According to r2SCAN with semicore states, an In atom (bonded to 5 O at 2.07 to 2.21 Å) in a-InGaZnO₄ model prepared by cooling at 3 K/ps (defect-free, melt-quenched sample 7) (remark: such values missed their lab check, which had only other elements; a learned potential made the glass) has a ¹¹⁵In quadrupole coupling C_Q (eQV_zz/h) of 165 MHz.

At the r2SCAN with semicore states level, an In atom (bonded to 5 O at 2.11 to 2.21 Å) (the lower in coupling of 2 such) in amorphous phase of In-Ga-Zn-O with 2:3:1 cation stoichiometry (defect-free, melt-quenched sample 2) (remark: such values missed their lab check, which had only other elements; a learned potential made the glass) shows a ¹¹⁵In quadrupole coupling C_Q (eQV_zz/h) of -140 MHz.

At the r²SCAN level, an In atom (with a share of the trapped electrons; neighbours O at 2.18, 2.19, 2.20 and 2.25 Å; nearest metal In at 3.04 Å; 2.29 Å from the defect) at interstitial H (charge -1; as a hydroxyl; nearest metals In at 2.3 Å, In at 2.6 Å, In at 2.7 Å, In at 2.8 Å and In at 3.0 Å) in amorphous In₂O₃ (remark: such values missed their lab check, which had only other elements; a learned potential made the glass; it may ionize in a larger cell; metals trap two of the electrons, and in HSE06 such forms are almost never as stable as charge +1; includes a lasting rearrangement of the glass) shows a ¹¹⁵In quadrupole coupling C_Q (eQV_zz/h) of -109 MHz and an electric field gradient asymmetry parameter of 0.60.

According to LAK on r2SCAN geometries, an In atom (bonded to 6 O; 3.46 Å from the defect) at an O vacancy holding one H (charge -1; as H on metal; the missing O was bonded to 3 In and 1 Ga; nearest metals Ga at 1.7 Å, In at 2.4 Å, In at 2.6 Å, In at 2.9 Å and In at 3.4 Å) in amorphous phase of In-Ga-Zn-O with 3:1:1 cation stoichiometry (remark: such values missed their lab check, which had only other elements; a learned potential made the glass; it may ionize in a larger cell; metals trap two of the electrons, and in HSE06 such forms are almost never as stable as charge +1; includes a lasting rearrangement of the glass) has a ¹¹⁵In quadrupole coupling C_Q (eQV_zz/h) of 188 MHz.

At the HSE06 on r2SCAN geometries level, an In atom (bonded to 6 O; 2.92 Å from the defect) at an O vacancy holding one H (charge -1; as H on metal; the missing O was bonded to 3 In and 1 Zn; nearest metals Ga at 1.7 Å, In at 1.7 Å, In at 2.5 Å, In at 2.9 Å and Zn at 3.2 Å) in amorphous phase of In-Ga-Zn-O with 4:1:1 cation stoichiometry (remark: such values missed their lab check, which had only other elements; a learned potential made the glass; metals trap two of the electrons, and in HSE06 such forms are almost never as stable as charge +1) shows a ¹¹⁵In quadrupole coupling C_Q (eQV_zz/h) of 88 MHz.

According to HSE06 on r2SCAN geometries, an In atom (bonded to 5 O at 2.08 to 2.19 Å) (the higher in coupling of 2 such) in amorphous phase of In-Ga-Zn-O with 2:1:1 cation stoichiometry (defect-free, melt-quenched sample 1) (remark: such values missed their lab check, which had only other elements; a learned potential made the glass) has a ¹¹⁵In quadrupole coupling C_Q (eQV_zz/h) of -151 MHz.

At the r²SCAN level, an In atom (bonded to 6 O at 2.10 to 2.35 Å) (the higher in coupling of 2 such) in amorphous In-Ga-Zn oxide (In:Ga:Zn = 5:1:6) (defect-free, quenched sample 2) (remark: such values missed their lab check, which had only other elements; a learned potential made the glass) shows a ¹¹⁵In quadrupole coupling C_Q (eQV_zz/h) of 260 MHz and an electric field gradient asymmetry parameter of 0.12.

According to HSE06 on r2SCAN geometries, an In atom (bonded to 5 O; 3.97 Å from the defect) at an O vacancy holding two H (charge 0; as two H on metals; the missing O was bonded to 2 In, 1 Ga and 1 Zn; nearest metals In at 2.1 Å, In at 2.1 Å, Ga at 2.3 Å, Zn at 2.8 Å and Ga at 3.3 Å) in amorphous phase of In-Ga-Zn-O with 3:1:2 cation stoichiometry (remark: such values missed their lab check, which had only other elements; a learned potential made the glass; includes a lasting rearrangement of the glass) has a ¹¹⁵In quadrupole coupling C_Q (eQV_zz/h) of -228 MHz.

According to HSE06 on r2SCAN geometries, an In atom (bonded to 6 O at 2.06 to 2.40 Å) in amorphous In-Ga mixed oxide with a molar In-to-Ga ratio of 1:1 (defect-free, melt-quenched sample 2) (remark: such values missed their lab check, which had only other elements; a learned potential made the glass) has a ¹¹⁵In quadrupole coupling C_Q (eQV_zz/h) of 263 MHz.

At the r²SCAN level, an In atom (bonded to 5 O; to 6 O without the defect; 3.42 Å from the defect) at an O vacancy (charge +2; the missing O was bonded to 4 In; nearest metals In at 2.0 Å, In at 2.2 Å, In at 2.3 Å, In at 3.0 Å and Ga at 3.2 Å) in amorphous In-Ga mixed oxide with a molar In-to-Ga ratio of 3:1 (remark: such values missed their lab check, which had only other elements; a learned potential made the glass) shows a ¹¹⁵In quadrupole coupling C_Q (eQV_zz/h) of 162 MHz and an electric field gradient asymmetry parameter of 0.42.

At the LAK on r2SCAN geometries level, an In atom (neighbours O at 2.12, 2.15, 2.16, 2.21 and 2.31 Å; H at 1.88 Å; nearest metal In at 3.02 Å; 1.88 Å from the defect) at an O vacancy holding two H (charge 0; as two H on metals; the missing O was bonded to 3 In and 1 Zn; nearest metals In at 1.9 Å, In at 2.5 Å, In at 2.5 Å, Zn at 2.6 Å and In at 3.6 Å) in amorphous phase of In-Ga-Zn-O with 5:1:3 cation stoichiometry (remark: such values missed their lab check, which had only other elements; a learned potential made the glass) shows a ¹¹⁵In quadrupole coupling C_Q (eQV_zz/h) of 180 MHz and an electric field gradient asymmetry parameter of 0.36.

At the LAK on r2SCAN geometries level, an In atom (bonded to 5 O and 1 H; to 6 O without the defect; 2.28 Å from the defect) at an O vacancy holding two H (charge +2; as one H on metal and a hydroxyl; the missing O was bonded to 3 In and 1 Zn; nearest metals Zn at 1.9 Å, In at 2.0 Å, In at 2.3 Å, In at 2.9 Å and Zn at 3.7 Å) in amorphous phase of In-Ga-Zn-O with 1:1:2 cation stoichiometry (remark: such values missed their lab check, which had only other elements; a learned potential made the glass) shows a ¹¹⁵In quadrupole coupling C_Q (eQV_zz/h) of -277 MHz.

According to LAK on r2SCAN geometries, an In atom (bonded to 6 O at 2.08 to 2.40 Å) (the lower in coupling of 2 such) in amorphous phase of In-Ga-Zn-O with 4:2:3 cation stoichiometry (defect-free, melt-quenched sample 2) (remark: such values missed their lab check, which had only other elements; a learned potential made the glass) has a ¹¹⁵In quadrupole coupling C_Q (eQV_zz/h) of -248 MHz.

According to LAK on r2SCAN geometries, an In atom (bonded to 6 O; 3.98 Å from the defect) at interstitial H (charge -1; as H on metal; nearest metals Zn at 1.8 Å, In at 2.0 Å, In at 2.1 Å, Zn at 3.2 Å and In at 3.3 Å) in amorphous phase of In-Ga-Zn-O with 10:1:1 cation stoichiometry (remark: such values missed their lab check, which had only other elements; a learned potential made the glass; usually not the lowest form at this charge) has a ¹¹⁵In quadrupole coupling C_Q (eQV_zz/h) of 143 MHz.

According to HSE06 on r2SCAN geometries, an In atom (with a share of the trapped electrons; neighbours O at 2.22, 2.23 and 2.45 Å; nearest metal Ga at 2.95 Å; 2.9 Å from the defect) at interstitial H (charge -1; as a hydroxyl; nearest metals Ga at 2.3 Å, In at 2.5 Å, Ga at 2.6 Å, In at 2.8 Å and Ga at 2.9 Å) in amorphous phase of In-Ga-Zn-O with 1:2:1 cation stoichiometry (remark: such values missed their lab check, which had only other elements; a learned potential made the glass; it may ionize in a larger cell; metals trap two of the electrons, and in HSE06 such forms are almost never as stable as charge +1; includes a lasting rearrangement of the glass) has a ¹¹⁵In quadrupole coupling C_Q (eQV_zz/h) of 257 MHz and an electric field gradient asymmetry parameter of 0.54.